Computed values

Task: estimate the DD-PBE0 on HSE06 geometries result for Mg on In's site in bixbyite In2O3 (space group Ia-3) (charge 0, spin 1/2, on the In site with 6 O at a mean 2.19 Å, about C2 symmetry, nucleus: In with 6 O at 2.17 to 2.23 Å, 2.23 Å from the atom with the most spin, mean of 2 alike) (remark: a lower, rearranged state exists; the isotropic part lacks core polarization).
Answer: isotropic part of the ¹¹⁵In hyperfine interaction -60.7 MHz and b(¹¹⁵In) (A∥ = a + 2b) -1.49 MHz

Task: estimate the r²SCAN on HSE06 geometries result for a nearest-neighbor Al_Zn–N_O pair in InGaZnO4 (space group P2/m, monoclinic) (Ga and Zn ordered in rows, charge +1, spin 1/2, on the O site with 2 Ga and 2 Zn at a mean 2.03 Å, about Cs symmetry, nucleus: In with 6 O at 2.15 to 2.23 Å, 3.19 Å from the atom with the most spin) (remark: the isotropic part lacks core polarization).
Answer: isotropic part of the ¹¹⁵In hyperfine interaction -15.5 MHz and b(¹¹⁵In) (A∥ = a + 2b) -0.44 MHz